DFT results

crystal & symmetry & method & calculated band gap [eV] \\
\hline
MgCuPdAu & Pmmm & rMS-RPBEl & 0.00 \\
Ca4Zr3PbO12 & Im-3m, #229 & HSE06 & 4.47 \\